Calculated properties

| crystal | symmetry | theory | formation energy from the elements [eV/atom] |
|---|---|---|---|
| AgCuO2 | P21/c | DFT (r2SCAN) | -0.49 |